Simulation summary

| compound | symmetry | system | method | remark | result |
|---|---|---|---|---|---|
| CaIr2SiP | I4mm, tetragonal | - | DFT-HSE06 | - | volume per atom 16.0 Å^3/atom |
| chalcopyrite-type CuPN2 | - | - | BLYP | - | formation energy per atom -0.12 eV per atom |
| Ba3La | Pmm2 | - | DFT-PBEsol | - | volume per atom 48.8 Å^3/atom |
| Pt3Cu2 | R-3m, rhombohedral | - | MEAM (force field) | without LO-TO splitting | ω_max(Γ) 169 cm⁻¹ |
| Sn2PbSi | C2/m | - | optB86b-vdW | doubtful: it includes the strain energy of another functional's geometry | formation energy per atom 0.26 eV per atom |
| MgAg2SnTe4 | I-4, tetragonal | - | DFT-r2SCAN | - | volume per atom 33.6 Å^3/atom |
| Sr2Ag2AsPO8 | Amm2 | - | DD-RSH-CAM+SOC | - | calculated minimum direct band gap 6.239 eV |
| Zn2YSnN | P4/mmm, tetragonal | - | DFT-PBEsol | - | ρ_calc 6.844 g cm⁻³; average nearest-neighbor distance 2.361 Å; cell length a 4.302 Å; unit-cell parameter c 4.619 Å; mean Zn-site bond distance (CN = 2) 2.151 Å |
| Al2HfN2 | C2/m, monoclinic | - | r2SCAN+D3(BJ) | doubtful: the k-mesh, or the interpolation on it, may be too coarse | frequency of the highest optical mode at Γ in the computed cell 641.7 cm⁻¹ |
| In3SeS | P2/m | - | DFT-HSE06 | - | electronic DOS in a window of about ±0.2 eV centered on the Fermi energy 0.157 states/eV per atom |
| MoCo2B2 | I4/mmm, tetragonal | fixed NbCo2B2 cell | DFT-r2SCAN | - | ρ × λ parallel to the c axis 5.410 10⁻¹⁶ Ω m² |
| Rh7Al | Fm-3m, cubic | - | GFN1-xTB (tight binding) | without LO-TO splitting | ω_max(Γ) 276 cm⁻¹ |
| MgLaAgSi2 | F222, orthorhombic | - | OFR2 | - | volume per atom 20.0 Å^3/atom |
| Cs4Bi3SbN4 | Cm, monoclinic | - | DFT-HSE06 | doubtful: it relaxed to a cell whose proportions differ from the given one's by over 8% | calculated energy band gap 0.00 eV |
| Ca2FeAgO6 | R-3, rhombohedral | - | DFT-HSE06 | doubtful: it includes the strain energy of another functional's geometry | formation energy per atom -1.43 eV per atom |
| K2HgTe | Fm-3m | - | DFT-HSE06 | - | volume per atom 36.8 Å^3/atom |